DFT results

Within r2SCAN, CaNiAl4 (#51) is found to have an absorption cross section per unit volume of a small sphere in water from 400 to 700 nm of 9.5 μm²/μm³ and an absorption cross section per unit volume of a small sphere in water from 700 to 1350 nm of 2.4 μm²/μm³.